DFT results

With r2SCAN meta-GGA, we obtain for Sn at the grain boundary of a Σ5 (001) twist bicrystal of fcc Rh (on Rh sites, solute coverage 2.77 atoms/nm²) a min. Sn-Rh interatomic distance, d_min of 2.77 Å, a Bader charge of the Sn solute of 0.82 e and an expansion normal to the boundary relative to the clean boundary of 0.09 Å.